PBEsol run on Ba-Al compound BaAl4 (I4/mmm, tetragonal), (100)-oriented surface, 6.8 Å film finished: density of electronic states g(E) within roughly 0.2 eV on either side of the Fermi level = 0.637 states/eV per atom
PBE run on Pt-Hg-Ga-Pb compound PtHg2GaPb2 (R-3m, rhombohedral), (11-20)-oriented surface, 4.7 Å film finished: density of electronic states g(E) within roughly 0.2 eV on either side of the Fermi level = 0.549 states/eV per atom